Simulation summary

rhombohedral CsGeCl3 by optB86b-vdW => energy of formation -1.56 eV/atom